According to r²SCAN, HfNiIrPt (Pmmm, orthorhombic) has a formation enthalpy of -0.8 eV/atom. According to r²SCAN, Mg2MnIr5B2 (P4/mbm) has a formation enthalpy of -0.5 eV/atom. At the r²SCAN level, Li3Sc3GeS8 (R-3m) shows a formation enthalpy of -1.6 eV/atom. At the r2SCAN+rVV10 level, C₁₅H₁₃ClN₂O₃ (P1̄, triclinic) shows a formation enthalpy of -0.3 eV/atom. According to r²SCAN, Tl2PbTeO8 (P2/m) has a formation enthalpy of -0.9 eV/atom. According to r²SCAN, LaRuAsO (P4/nmm, tetragonal) has a formation enthalpy of -2.1 eV/atom. According to r2SCAN+rVV10, Tl5NpS5 (P-1) has a formation enthalpy of -0.7 eV/atom. According to r2SCAN+rVV10, Y₃SnSe₂ (Immm, orthorhombic) has a formation enthalpy of -1.7 eV/atom. According to r²SCAN, CsRbTcO₄ (P2₁/m, monoclinic) has a formation enthalpy of -1.8 eV/atom. At the r²SCAN level, LaPd₅InP₂ (P4/mmm, tetragonal) shows a formation enthalpy of -0.9 eV/atom. At the r²SCAN level, BaSr(CN₂)Cl₂ (Cm, monoclinic) shows a formation enthalpy of -1.8 eV/atom. At the r2SCAN+rVV10 level, Ba4Pt2Bi5 (P2/m) shows a formation enthalpy of -0.9 eV/atom. According to r2SCAN+rVV10, HgSnCl4 (C2/c) has a formation enthalpy of -1.0 eV/atom. According to r2SCAN+rVV10, N2SeS2O2 (C2/c) has a formation enthalpy of -0.1 eV/atom. At the r2SCAN+rVV10 level, YPSe₄ (P1̄, triclinic) shows a formation enthalpy of -1.0 eV/atom. At the r²SCAN level, PuO2Cl2 (Pnma) shows a formation enthalpy of -2.2 eV/atom.